Compound & System & Functional & Remark & ΔH(298 K) relative to separated reactants [kJ/mol] \\
\hline
pre-reactive complex for the protonolysis reaction RuOF4 + H2O2 → RuO(OOH)F3 + HF in the gas phase & 2S+1 = 1 & r2SCAN-D4//ωB97X-D3(BJ) (ωB97X-V for some structures) & not checked against measurements & -54.9 \\